DFT results

Q: What does r2SCAN ΔSCF on r2SCAN+rVV10 geometries give for an O atom (bonded to N, and to Hf of the surface) of intact adsorbed N2O on amorphous HfO₂ with a surface fluorine density of 6.7 nm⁻² (coverage 0.84 per nm²) (remark: its lab check passed, but had no case like this; one small patch, and a learned potential made the glass; the surface is metastable, as it has a lower form)?
A: The O 1s binding energy (referenced to the vacuum level of the adsorbate-free surface, calibrated to one measured line) is 541.74 eV, the ΔBE(O 1s) vs. the substrate peak is 6.11 eV, the initial-state contribution to the substrate-referenced oxygen 1s binding-energy shift is 4.04 eV and the final-state contribution to the O 1s core-level shift relative to the substrate peak is 2.07 eV.